Calculated properties

At the DFT (r2SCAN) level, the (100) facet of Rh2O3(II)-type alumina (outermost layer O, subsurface Al, from the bulk band edges) shows an electron affinity of 0.50 eV. When Al2O3 (amorphous) is measured, the electron affinity is 3 eV.